According to rev-vdW-DF2//r²SCAN+rVV10, a neutral O atom on P's site in H-covered InP(001)-2×2 (every dimer bearing a single H, lateral cell area of 1.39 nm²) (remark: r2SCAN+rVV10 missed its lab check; a structure isn't fully relaxed) has a segregation energy from the ninth atomic layer to the top atomic layer (a threefold site next to one anion) (negative if favourable) of -0.43 eV.